Calculated properties

r²SCAN+U+rVV10 run on Li3Tl3CrBr8 (C2/m) finished: net magnetic moment = 0.27 μB per atom
r²SCAN+U run on LiLa2CrO6 (P-1) finished: net magnetic moment = 0.10 μB per atom
DFT (r2SCAN) run on K2Ag2NpS4 (C2/m) finished: net magnetic moment = 0.00 μB per atom
DFT (r2SCAN) run on Np2O2Te (I4/mmm) finished: net magnetic moment = 0.00 μB per atom
r²SCAN+rVV10 run on α-(O2)AuF6 finished: net magnetic moment = 0.11 μB per atom
r²SCAN+U run on Mo4O4(PO4)5 (Cc) finished: net magnetic moment = 0.03 μB per atom
DFT (r2SCAN) run on Nb3WFe8 (P3m1) finished: net magnetic moment = 1.57 μB per atom
DFT (r2SCAN) run on ZrMnAu6 (C2/m) finished: net magnetic moment = 0.56 μB per atom
DFT (r2SCAN) run on V2FeIr9 (P4/mmm) finished: net magnetic moment = 0.00 μB per atom
r²SCAN+rVV10 run on C6H20CuN4O6 (P-1) finished: net magnetic moment = 0.03 μB per atom
DFT (r2SCAN) run on Fr3AmSb2O6 (P-3m1) finished: net magnetic moment = 0.50 μB per atom
DFT (r2SCAN) run on AgCrZrS4 (P2) finished: net magnetic moment = 0.00 μB per atom
DFT (r2SCAN) run on RbPdNp2S4 (Cmcm) finished: net magnetic moment = 0.88 μB per atom
r²SCAN+rVV10 run on KNpBr6 (C2/m) finished: net magnetic moment = 0.00 μB per atom
DFT (r2SCAN) run on Y4Fe3B6 (C2/m) finished: net magnetic moment = 0.00 μB per atom
r²SCAN+U run on cubic Cu3B7O13I boracite finished: net magnetic moment = 0.00 μB per atom
DFT (r2SCAN) run on Sc2Co3Si (P63/mmc) finished: net magnetic moment = 0.00 μB per atom
r²SCAN+U run on CsPuVI6 (P312) finished: net magnetic moment = 0.89 μB per atom
r²SCAN+U run on Ba2NpNbO6 (C2/m) finished: net magnetic moment = 0.00 μB per atom
DFT (r2SCAN) run on ZrCo4Ge2 (P42/mnm) finished: net magnetic moment = 0.91 μB per atom
DFT (r2SCAN) run on Ba3YTc2O9 (P63/mmc) finished: net magnetic moment = 0.00 μB per atom
r²SCAN+rVV10 run on Cu3(SeO3)2Br2 (C2/m) finished: net magnetic moment = 0.00 μB per atom
r²SCAN+U+rVV10 run on HgMn2SnCl8 (P2/m) finished: net magnetic moment = 0.00 μB per atom
DFT (r2SCAN) run on V3Se2S2 (C2/m) finished: net magnetic moment = 0.00 μB per atom